DFT results

clean (010) face of orthorhombic NiSi (Pnma, shortest axis b), I atom (bonded to Si, and to Si of the surface) of intact adsorbed SiI4, coverage 0.89 × 10¹⁴ cm⁻² | r2SCAN+rVV10 (remark: the thin slab distorts; the surface is metastable, as it has a lower form; partly dissociated, with a bond stretched by over 18%; at best metastable, as a reacted form is lower) | r(I-Si) 2.71 Å | d(I–Si_surf) 2.72 Å | perpendicular height above the outermost heavy atom of the adsorbate-free substrate 2.5 Å
amorphous ternary oxide containing indium and zinc in a mole ratio of 1 to 3, O atom (bonded to 2 In and 2 Zn; 2.76 Å from the defect) at an O vacancy holding two H (charge +2; as one H on metal and a hydroxyl; the missing O was bonded to 1 In and 3 Zn; nearest metals In at 1.9 Å, Zn at 2.2 Å, Zn at 2.2 Å, Zn at 2.3 Å and In at 3.3 Å) | r²SCAN (remark: not checked against measurements; a learned potential made the glass; without the cell's charged background, about 0.2 eV higher per unit of positive charge; with the core hole its sign may differ) | initial-state chemical shift of the O 1s binding energy from its mean in the defect-free film 0.51 eV | O 1s binding energy shift in the initial-state approximation, relative to the same atom without the defect 0.34 eV
cubic diamond (carbon), Sn–Be defect pair (SnC–BeC), charge -1, spin 1/2, about C3v symmetry, nucleus: C with 4 C at 1.52 to 1.57 Å and 1 Be at 2.06 Å, 2.06 Å from the atom with the most spin, mean of 3 alike | PBEsol on HSE06 geometries | carbon-13 contact hyperfine coupling 21.6 MHz | anisotropic ¹³C HFC A_aniso (A∥ = A_iso + 2A_aniso) 1.74 MHz | Voronoi atomic spin population ρ 0.023 electrons
reaction AlCl3* → AlCl2* + Cl* on Al-terminated RuAl(100) precovered with 1.9 tmm per nm², 1.07 nm² cell, tmm: trimethylenemethane | rev-vdW-DF2 (remark: the saddle has no imaginary mode on a rigid slab; the saddle is mainly another motion than the bond's breaking) | stretched Al-Cl bond length in the TS geometry (bond breaking) 4.00 Å | net QTAIM charge on the adsorbate in the transition state -1.58 e | ZPVE correction to the forward barrier height -0.03 eV
amorphous ternary oxide containing gallium and zinc in a mole ratio of 1 to 2, O atom (neighbours Zn at 1.94 Å (which has 4 O), Zn at 1.95 Å (4 O), Zn at 1.96 Å (4 O), Zn at 2.10 Å (5 O)), quenched sample no. 3, free of defects, convolved with a 1 eV broadening function, energies calibrated on the observed peak of ZnO | LAK with a full core hole on r2SCAN geometries (remark: such values missed their lab check; a learned potential made the glass) | oxygen K-edge photoabsorption onset (defined by σ reaching 0.25 Mb) 531.96 eV | O K-edge XAS centroid (528–548 eV) 538.50 eV | X-ray absorption peak energy Ep (O K edge, 1st of 2 peaks) 536.8 eV | O K-edge absorption peak energy (2nd of 2 peaks) 545.9 eV
β-gallium sesquioxide, Mg–F defect pair (MgGa–FO), charge +1, spin 1/2, on the O site with 3 Ga at a mean 1.91 Å and the Ga site with 6 O at a mean 2.00 Å, about C1 symmetry, nucleus: F with 1 Ga at 1.90 Å and 1 Mg at 2.11 Å, part of the defect, 3.1 Å from the atom with the most spin | DD-PBE0 on HSE06 geometries | a_iso(¹⁹F) -3.21 MHz | anisotropic ¹⁹F hyperfine constant b (A∥ = a + 2b) 1.60 MHz | Voronoi atomic spin population ρ -0.001 electrons
CH on the Al-terminated (110) surface of D0₂₃ ZrAl3 | RPBE//rev-vdW-DF2 (remark: the same calculation in rev-vdW-DF2 missed its lab check) | formation energy referenced to gas-phase CH4 and H2 1.43 eV
an O vacancy with added N near the interface of amorphous Al2O3 on amorphous InGaZn4O7, 0.7 Å into the amorphous Al2O3 from interface 1 | HSE (remark: one site in one model; this method missed its lab check) | 0/-1 trap level above the valence band edge of amorphous InGaZn4O7 2.23 eV